First-principles data

Formula  Space group  Case  Functional  Remark  Result
Zr6NO2  Pnnm  (001) face, 9.7 Å thick film  DFT-HSE06  -  calculated band gap 0.00 eV
ordered Mg0.5Cd0.5Se  I-42d  -  DFT-r2SCAN  -  mean electron mass 0.18 electron masses
Hf3Co2Ni4Si6  C2/m  point defect Si_Co^{×}, 45 atoms per supercell, pure elements as reference  DFT-PBEsol  -  defect formation energy 1.36 eV
MnCu2Zn6  C2/m  (001) face, 11.3 Å thick film  DFT-HSE06  not the ground state  calculated band gap 0.00 eV
HfTiInN  P-3m1  point defect Hf_Ti^{×}, 32 atoms per supercell, pure elements as reference  N12  doubtful: it includes the strain energy of another functional's geometry  defect formation energy 0.04 eV
InAl3P3Sb  R3m  (11-20) face, 8.1 Å thick film  HSEsol  -  electron affinity 4.01 eV
CaLa2As2  P4/mbm  (100) face, 12.0 Å thick film  DFT-PBEsol  -  surface energy 1.32 J/m²
Y2ZnO4  C2/m  -  r2SCAN+D3(BJ)-ATM  -  calculated widest gap near the Fermi level 3.545 eV; calculated gap between filled and empty levels 3.545 eV
Hf8AgAu7In8  Fmm2  close pair  r2SCAN+SOC  doubtful: it includes the strain energy of another functional's geometry  interaction energy of the pair (negative for attraction) -0.001 eV
Ba5TaN4F2  Cm  -  DFT-r2SCAN  -  lattice constant a 6.353 Å; lattice constant b 10.40 Å; lattice constant c 7.930 Å
Ga6PAs4Sb  Pmm2  point defect V_Ga^{×} (site 4 of 6), 24-atom host supercell  v2-sregTM  -  calculated widest gap near the Fermi level 0.568 eV; calculated gap between filled and empty levels 0.000 eV
BeP2  P2_1/c  (001) face, 6.9 Å thick film  HLE17  -  ionization potential 6.40 eV
Co3Ag2  P3m1  -  DFT-r2SCAN  -  lattice constant a 2.684 Å; lattice constant c 21.69 Å
La2Au2Cu3Pt  Cm  -  DFT-r2SCAN  -  volume 19.7 Å³ per atom
BaPd2Sn2  P4/nmm  -  DFT-r2SCAN  -  density of states within about 0.2 eV of the Fermi level 0.540 states/eV per atom
Ag3AuAl2  Amm2  -  EAM (force field)  -  volume 17.4 Å³ per atom
Ti3Ru2Au  P4/mmm  point defect Ti_Au^{×}, 24 atoms per supercell, pure elements as reference  optB88-vdW  doubtful: it includes the strain energy of another functional's geometry  defect formation energy 0.46 eV
ordered HgS0.25Te0.75  P-4m2  point defect Ag_Hg (next to 4 Te), 1/16 substitution  DFT-HSE06  doubtful  net spin moment of the cell 1 μB
Nb4GeC2Sb  P-6m2  (11-20) surface, 4.9 Å film  r2SCAN+SOC  -  density of states within about 0.2 eV of the Fermi level 0.501 states/eV per atom
Mg2ZnBN3  I4/mmm  -  MACE-MPA-0 (machine-learned potential)  -  energy of formation -0.58 eV per atom
SrAuP  P2_13  -  SevenNet-0 (machine-learned potential)  -  lowest optical phonon at the zone centre (negative if imaginary) 34.70 cm⁻¹
Ti2CrCo  P4/mmm  (110) face, 6.3 Å thick film  MACE-MPA-0 (machine-learned potential)  -  surface energy 2.04 J/m²
SrPtAl2  R-3m  -  MACE-MPA-0 (machine-learned potential)  -  volume 23.5 Å³ per atom
CsRbSb2S4  C2  (100) face, 7.9 Å thick film  HSEsol  -  electron affinity 1.75 eV